Simulation summary

| crystal | case | functional | remark | result |
|---|---|---|---|---|
| initially bare Cu(100), after adsorbing 1.0 O per nm² | reaction H2O(g) → O(surface) + H2(g), 1.01 nm² cell | RPBE//r2SCAN+rVV10 | r2SCAN+rVV10 missed its lab check | average reaction energy from zero to this coverage 0.85 eV |
| Mo(110), with half a layer of O in threefold hollows (2×1), after adsorbing 10.7 F per nm² | reaction 1/2 F2(g) → F(surface), 1.12 nm² cell | r2SCAN+rVV10 | this method missed its lab check; a rebuilt layer, which a real surface needn't reach | average reaction energy from zero to this coverage -3.72 eV; average ΔE of reaction over the coverage range from 7.2 per nm² to the present coverage -3.07 eV |
| initially unpassivated NiAl(110) with oxygen adsorbed to an areal density of 13.0 atoms/nm² | reaction O(g) → O(surface), surface unit cell of 0.92 nm² | rev-vdW-DF2//r2SCAN+rVV10 | r2SCAN+rVV10 missed its lab check; a rebuilt layer, which a real surface needn't reach; r2SCAN+rVV10's magnetism here may be an artefact | average reaction energy from zero to this coverage -7.01 eV |
| β-Si3N4(0001) with 6.0 F and 6.0 NH per nm², after adsorbing 1.3 HF per nm² | reaction HF(g) → HF(surface, split or whole), 1.50 nm² cell | r2SCAN+rVV10 | not checked against measurements; a rebuilt layer, which a real surface needn't reach | average reaction energy from zero to this coverage -0.95 eV; average ΔE of reaction over the coverage range from 0.7 per nm² to the present coverage -1.52 eV |
| initially unpassivated, dimerized silicon (100) in the buckled p(2×2) structure, after taking up 6.8 HBr per nm² by adsorption | reaction HBr(g) → HBr(surface, split or whole), surface unit cell of 1.18 nm² | r2SCAN+rVV10 | this method missed its lab check on metals; a rebuilt layer, which a real surface needn't reach | average reaction energy from zero to this coverage -1.93 eV; average ΔE of reaction over the coverage range from 5.1 per nm² to the present coverage -0.69 eV |
| bare HfO2(001) (monoclinic, rearranged, 11.4 O replaced per nm², 2 F added per O removed) | reaction O(surface) + F2(g) → 2 F(surface) + 1/2 O2(g), surface unit cell of 1.05 nm² | r2SCAN+rVV10 | not checked against measurements; a rebuilt layer, which a real surface needn't reach | average reaction energy from zero to this coverage -5.17 eV |
| rearranged configuration of a-SiO2 with free surface OH after HCl adsorption at 4.1 molecules/nm² | reaction HCl(g) → HCl(surface, split or whole), surface unit cell of 1.45 nm² | HSE06//r2SCAN+rVV10 | not checked against measurements; a rebuilt layer, which a real surface needn't reach; its edge-sharing tetrahedra may be unusually reactive; one patch of a glass that a learned potential made | average reaction energy from zero to this coverage -0.74 eV; average ΔE of reaction over the coverage range from 2.8 per nm² to the present coverage -0.47 eV |
| initially bare TiN(100), after replacing 5.6 N per nm² by O | reaction N(surface) + 1/2 O2(g) → O(surface) + 1/2 N2(g), 0.71 nm² cell | RPBE//r2SCAN+rVV10 | not checked against measurements | average reaction energy from zero to this coverage -1.94 eV |
| hydroxylated monoclinic ZrO2(-111), with 4.5 bridging OH per nm², after replacing 0.8 OH per nm² by Br | reaction OH(surface) + HBr(g) → Br(surface) + H2O(g), surface unit cell of 1.33 nm² | HSE06//r2SCAN+rVV10 | not checked against measurements | average reaction energy from zero to this coverage -0.75 eV |
| Al2O3 (amorphous, initially bare) after 2-for-1 substitution of Cl for O at 5.4 O sites per square nanometer | reaction O(surface) + 2 HCl(g) → 2 Cl(surface) + H2O(g), surface unit cell of 1.11 nm² | rev-vdW-DF2//r2SCAN+rVV10 | not checked against measurements; a rebuilt layer, which a real surface needn't reach; one patch of a glass that a learned potential made | average reaction energy from zero to this coverage -0.79 eV; average ΔE of reaction over the coverage range from 2.7 per nm² to the present coverage -0.17 eV |
| (111)-oriented bixbyite-phase In2O3 with HCl adsorbed on its previously bare surface at an areal density of 3.4 nm⁻² | reaction HCl(g) → HCl(surface, split or whole), surface unit cell of 1.78 nm² | RPBE//r2SCAN+rVV10 | not checked against measurements | average reaction energy from zero to this coverage -1.24 eV; average ΔE of reaction over the coverage range from 1.7 per nm² to the present coverage -0.69 eV |
| Al(110) + 6.7 Br/nm² (adsorbed on the bare surface) | reaction Br(g) → Br(surface), surface unit cell of 0.90 nm² | RPBE//r2SCAN+rVV10 | r2SCAN+rVV10 missed its lab check | average reaction energy from zero to this coverage -2.74 eV |
| initially clean diamond(100)-(2×1) with symmetric dimers after adsorption of 23.7 F atoms per nm² | reaction 1/2 F2(g) → F(surface), surface unit cell of 1.01 nm² | HSE06//r2SCAN+rVV10 | r2SCAN+rVV10 missed its lab check on metals; a rebuilt layer, which a real surface needn't reach; r2SCAN+rVV10's magnetism here may be an artefact | average reaction energy from zero to this coverage -3.03 eV; average ΔE of reaction over the coverage range from 19.8 per nm² to the present coverage -3.06 eV |
| Ru(0001) + 7.9 O/nm² (adsorbed on the bare surface) | reaction 1/2 O2(g) → O(surface), surface unit cell of 0.76 nm² | RPBE//r2SCAN+rVV10 | r2SCAN+rVV10 missed its lab check | average reaction energy from zero to this coverage -2.28 eV; average ΔE of reaction over the coverage range from 5.3 per nm² to the present coverage -1.94 eV |
| SnO2(110) (rutile, fluorinated, 4.7 terminal + 4.7 bridging F per nm²) after 1:2 replacement of O by F at 1.6 O sites per nm² | reaction O(surface) + 2 HF(g) → 2 F(surface) + H2O(g), surface unit cell of 1.29 nm² | r2SCAN+rVV10 | not checked against measurements; a rebuilt layer, which a real surface needn't reach; sensitive to the slab's thickness | average reaction energy from zero to this coverage -0.10 eV; average ΔE of reaction over the coverage range from 0.8 per nm² to the present coverage -0.35 eV |
| initially bare amorphous InGaZnO4, after adsorbing 1.7 HBr per nm² | reaction HBr(g) → HBr(surface, split or whole), 1.16 nm² cell | RPBE//r2SCAN+rVV10 | not checked against measurements; a rebuilt layer, which a real surface needn't reach; one patch of a glass that a learned potential made | average reaction energy from zero to this coverage -1.84 eV; average ΔE of reaction over the coverage range from 0.9 per nm² to the present coverage -1.68 eV |
| initially bare GaAs(110), after adsorbing 8.9 HF per nm² | reaction HF(g) → HF(surface, split or whole), 1.35 nm² cell | rev-vdW-DF2//r2SCAN+rVV10 | r2SCAN+rVV10 missed its lab check on metals | average reaction energy from zero to this coverage -0.69 eV; average ΔE of reaction over the coverage range from 6.7 per nm² to the present coverage -0.58 eV |
| previously adsorbate-free (10-10) face of AlN loaded with 9.7 HCl per square nanometer | reaction HCl(g) → HCl(surface, split or whole), surface unit cell of 0.93 nm² | rev-vdW-DF2//r2SCAN+rVV10 | not checked against measurements; a rebuilt layer, which a real surface needn't reach | average reaction energy from zero to this coverage -2.15 eV; average ΔE of reaction over the coverage range from 6.5 per nm² to the present coverage -0.44 eV |
| Ir(111) + 7.9 F/nm² (adsorbed on the bare surface) | reaction F(g) → F(surface), surface unit cell of 0.76 nm² | RPBE//r2SCAN+rVV10 | r2SCAN+rVV10 missed its lab check | average reaction energy from zero to this coverage -3.07 eV |
| initially bare Si0.5Ge0.5(100), with buckled dimers (p(2×2)), after adsorbing 1.6 Br per nm² | reaction 1/2 Br2(g) → Br(surface), surface unit cell of 1.23 nm² | RPBE//r2SCAN+rVV10 | r2SCAN+rVV10 missed its lab check on metals; one random arrangement of the alloy | average reaction energy from zero to this coverage -1.73 eV |
| hydroxylated anatase TiO2(001), with 4.7 terminal OH per nm², after replacing 0.8 OH per nm² by Cl | reaction OH(surface) + 1/2 Cl2(g) → Cl(surface) + 1/2 O2(g) + 1/2 H2(g), 1.28 nm² cell | RPBE//r2SCAN+rVV10 | not checked against measurements; a rebuilt layer, which a real surface needn't reach | average reaction energy from zero to this coverage 1.30 eV |